Simulation summary

[r2SCAN with half a core hole] Ga2O3 in the amorphous state, O atom (of a hydroxyl; neighbours Ga at 1.96 Å (which has 5 O), Ga at 2.05 Å (6 O), Ga at 2.14 Å (5 O); H at 0.992 Å; 0.99 Å from the defect) at interstitial H (charge +1; as a hydroxyl; nearest metals Ga at 2.4 Å, Ga at 2.4 Å, Ga at 2.5 Å, Ga at 2.5 Å and Ga at 2.6 Å) (remark: such values missed their lab check; a learned potential made the glass): O K-edge XAS onset shift vs. the same atom in the defect-free structure = 1.87 eV, O K-edge absorption centroid shift relative to the same atom without the defect = 1.01 eV